{"compound": "gaseous tris(ethylcyclopentadienyl)yttrium (Y(EtCp)3)", "system": "C atom (bonded to 2 H and 2 C; one of 3 alike), isolated, in vacuum", "method": "HSE06 ΔSCF on r2SCAN+rVV10 geometries", "remark": "its lab check passed, but lacked some of these elements", "C 1s BE (vs. E_vac, one-point calibration to experiment) [eV]": 290.53, "C 1s CLS relative to C coordinated to 4 H in an isolated CH4 molecule [eV]": -0.31}
{"compound": "a-Si3N4 slab terminated by NH2 (4.3 nm⁻²) and NH (4.3 nm⁻²)", "system": "reaction N-H* + SiMe3Cl → N-SiMe3* + HCl (SiMe3Cl = chlorotrimethylsilane), surface cell area 1.16 nm²", "method": "ωB97M-V//r2SCAN+rVV10", "remark": "not checked against measurements; its edge-sharing tetrahedra may be unusually reactive; one patch of a glass that a learned potential made; the adsorbed by-product has given its proton to another atom; the slab has a lower form", "reaction energy from the separated reactants to the adsorbed products [eV]": -0.65, "E_des of the gaseous product [eV]": 0.69}
{"compound": "a regular Si-Si bond near the interface of nitrided SiO2 on Si(001)", "system": "1.2 Å into the Si from interface 1, total charge 0, reaction: Si-Si + HCl → Si-Cl + H-Si", "method": "HSE06 + transition-state theory with a kT/h prefactor", "remark": "one path at one site in one model; a route with other bond changes is lower; more than one step, with one saddle converged; not checked against measurements", "log10(k_forward [s⁻¹]), ZPE included, at 125 °C": -9.5, "log10(k_forward [s⁻¹]), ZPE included, at 400 °C": -0.1, "log10 of the ZPE-corrected reverse rate constant in s⁻¹ at 125 °C": -8.5, "log10 of the ZPE-corrected reverse rate constant in s⁻¹ at 400 °C": 0.5}
{"compound": "scission of chemisorbed CHCHCHCHCHC into adsorbed CHCCHCHCHC and adsorbed H on CsCl-type RuSi(110) with Ru/Si termination", "method": "RPBE//rev-vdW-DF2", "remark": "not checked against measurements", "reaction energy relative to isolated adsorbed species, without coadsorbate interactions [eV]": 0.00}
{"compound": "densified amorphous SiO2", "system": "reaction Si-O + H2O → Si-OH + H-O of one molecule with one Si-O bond, at one 1.61 Å bond picked as typical, with the attacked Si bonded to 4 O, and the leaving O to 2 Si at an angle of 143° to the bond", "method": "rev-vdW-DF2 on r2SCAN+rVV10 geometries", "remark": "barely checked against measurements; the glass is a bond-switching model; probably about 0.2 eV too low, to judge by coupled cluster on molecules", "ΔE‡ (relative to the separated gas molecule and glass) [eV]": 1.60}
{"compound": "an isolated pair of neutral Si and Hf atoms", "system": "lowest electronic state found, classical scattering by the repulsive part of the potential, by centre-of-mass energy", "method": "scalar-relativistic LDA", "remark": "not checked against measurements", "transport cross section at 100 eV [Å²]": 3.88, "transport cross section at 300 eV [Å²]": 2.38, "transport cross section at 1000 eV [Å²]": 1.22, "transport cross section at 3000 eV [Å²]": 0.623}
{"compound": "aqueous equilibrium [AsCl3] + Cl⁻ ⇌ [AsCl4]⁻", "method": "LC-ωPBE-D3(BJ)/SMD//B3LYP-D4 with no outer waters", "remark": "the same calculation in ωB97M-V/SMD missed its lab check; the method's mean absolute error on like measurements is 8.8 log units", "log10 of the association constant at 25 °C": 0.4}
{"compound": "a 5-layer stack of MoS2 in AbA BcB CaC BcB AbA stacking", "system": "sites lettered from the bottom, anions in capitals", "method": "r2SCAN+rVV10", "remark": "not checked against measurements", "difference in mean electrostatic potential at the atomic sites (layer 2 minus layer 1, counted from the bottom) [mV]": -46.9, "electron transfer into layer 2 from the underlying layer 1 [×10¹² cm⁻²]": 1.68, "difference in mean electrostatic potential at the atomic sites (layer 3 minus layer 2, counted from the bottom) [mV]": -54.9, "electron transfer into layer 3 from the underlying layer 2 [×10¹² cm⁻²]": 1.78, "difference in mean electrostatic potential at the atomic sites (layer 4 minus layer 3, counted from the bottom) [mV]": 54.9, "electron transfer into layer 4 from the underlying layer 3 [×10¹² cm⁻²]": -1.78}
{"compound": "reaction dmbd* + O* → CH3C(CH2)C(CH2)CH2* + OH* on Ru(10-15)", "system": "dmbd: 2,3-dimethylbutadiene", "method": "harmonic transition-state theory on rev-vdW-DF2", "remark": "this method missed its lab check on barriers", "common logarithm of the rate constant of the forward reaction in s⁻¹ per site, at 200 °C and unit coverages": -4.5, "common logarithm of the rate constant of the forward reaction in s⁻¹ per site, at 300 °C and unit coverages": -1.5, "common logarithm of the rate constant of the forward reaction in s⁻¹ per site, at 400 °C and unit coverages": 0.6, "base-10 logarithm of the per-site reverse rate constant in s⁻¹ at 300 °C and unit coverages": 0.1}
{"compound": "an O vacancy with added 2 H near the interface of amorphous HfO2 on amorphous In2O3", "system": "2.0 Å into the amorphous HfO2 from interface 1", "method": "hybrid DFT (HSE06)", "remark": "one site in one model; a lower structure may be missing; not checked against measurements", "binding energy against dissociation into 2 free H atoms (positive = bound), with charge +2 conserved [eV]": 5.20}
{"compound": "tetragonal (P42/nmc) ZrO2 with Sc on 3.12% of the cation sites and Cl on 1.56% of the anion sites", "system": "stress-free, one quasi-random Zr31ScO63Cl cell", "method": "r2SCAN+rVV10", "ρ [g/cc]": 5.947, "effective polar phonon frequency [cm-1]": 180}
{"compound": "an extra Ba atom in amorphous Si3N4", "system": "mean over cells' lowest sites", "method": "PBEsol on r2SCAN geometries", "remark": "not checked against measurements; a learned potential made the glass; the guest binds to a flaw of the glass in some cells; this method may prefer other sites; a charge between them is left out, as it didn't stay on the guest", "transition level ε(0/+2) measured from the VBM [eV]": 0.96}
{"compound": "m-hafnium oxide", "system": "N_O, 3-coordinate O site, mean O–Hf bond length 2.08 Å, spin-only moments 0 μB (charge +3) and 1 μB (charge +2), charge +3 in a higher-lying local minimum", "method": "DFT (r2SCAN)", "remark": "one charge is never the lowest (negative U); a lower electronic state was found; one charge would lose its carrier to a band; the host also self-traps holes; from an extrapolated curve; such barriers missed their lab check, and real ones can be far lower", "Marcus hole-capture barrier, q = +2 [eV]": 0.34}
{"compound": "gas-phase reaction between CrO2Cl2 and atomic H yielding CrO2Cl and HCl by abstraction", "method": "r2SCAN-D4//ωB97X-D3(BJ)", "remark": "the same calculation in ωB97M-V missed its lab check on transition metals' reaction enthalpies", "enthalpy of reaction at 298 K [kJ mol⁻¹]": -98.3}
{"compound": "a-In-Zn-O (cation ratio In:Zn = 1:5)", "system": "O atom (neighbours Zn at 1.93 Å (which has 4 O), Zn at 1.93 Å (4 O), In at 2.01 Å (4 O); 2.78 Å from the defect) at an O vacancy holding one H (charge +1; as H on metal; the missing O was bonded to 3 In; nearest metals In at 2.1 Å, In at 2.2 Å, In at 2.9 Å, In at 3.5 Å and Zn at 3.6 Å)", "method": "HSE06 ΔSCF on r2SCAN geometries", "remark": "not checked against measurements; a learned potential made the glass; without the cell's charged background, about 0.2 eV higher per unit of positive charge", "O 1s chemical shift in binding energy, referenced to the average of all O sites in the defect-free film [eV]": -0.09}
{"compound": "second transition state in the aqueous cleavage of the B-O bond of B(OH)2-OSi(OH)3 (a cluster model of borosilicate glass) by NH3", "system": "3 further explicit waters, etchant at 1 mol/L, associative path; at this point: 3 H transfers", "method": "B3LYP-D4/C-PCM", "d(B–O) for the bond to the leaving group [Å]": 1.499, "absolute value of the imaginary frequency [cm-1]": 616}